Mg2CoNiIr2 [Ama2], neutral Mg vacancy
functional: r²SCAN
vacancy-induced Δμ_tot: 0.01 Bohr magnetons

Mo2AlC MAX phase [P6_3/mmc], V_Al^{0} defect
functional: r²SCAN
vacancy-induced Δμ_tot: 0.00 Bohr magnetons

tetragonal Ti11Mo5N15 [P4mm], V_N^{0} defect
functional: r²SCAN
vacancy-induced Δμ_tot: 0.00 Bohr magnetons

Ca2Mg2Zn4As2Te3Se2 [R3m], neutral Te vacancy
functional: r²SCAN+rVV10
vacancy-induced Δμ_tot: 0.00 Bohr magnetons

orthorhombic aluminium orthovanadate (AlVO4) [Cmcm], Vac_O^{0} defect
functional: r²SCAN+rVV10
vacancy-induced Δμ_tot: 2 Bohr magnetons

GaAlO3 [R3c], neutral O vacancy
functional: r²SCAN
vacancy-induced Δμ_tot: 0.00 Bohr magnetons

trigonal CeSc2In9(BO3)12 [P-3], V_O^{0} defect
functional: r²SCAN
vacancy-induced Δμ_tot: 0.00 Bohr magnetons

tetragonal CoPt2 [I4/mmm], V_Co^{0} defect
functional: r²SCAN
vacancy-induced Δμ_tot: -2.27 Bohr magnetons